Calculations on Ti substituting for Ta in TaVRh6 [P4/mmm] (1 in 4) with HSE06 yield a substitution energy of -0.20 eV.
Calculations on a Br-on-S substitution in tolovkite (IrSbS) (1 of 8 replaced) with SevenNet-0 (machine-learned potential) yield a substitution energy of 1.07 eV.